Simulation summary

Crystal, Space group, System, Theory, Result
rhombohedral MgMnRu₂, R-3m, +1.5% biaxial strain in the (0001) plane, SevenNet-0 (machine-learned potential), volume per atom 14.2 Å³/atom
tetragonal CuAuInAlTe₄, I-4, +0.8% biaxial strain in the (110) plane, hybrid DFT (HSE06), strain perpendicular to the (110) plane -0.587 %